Calculated properties

Compound & System & Functional & Remark & C_Q(¹⁷O) [MHz] \\
\hline
a-InGaZnO (In:Ga:Zn = 2:1:1) & O atom (bonded to 3 In; to 4 In without the defect; 3.82 Å from the defect) at interstitial H (charge +1; as a hydroxyl; nearest metals Zn at 2.6 Å, In at 2.7 Å, In at 3.0 Å, In at 3.0 Å and In at 3.0 Å) & LAK on r²SCAN geometries & such values missed their lab check; a learned potential made the glass; includes a lasting rearrangement of the glass & 3.90 \\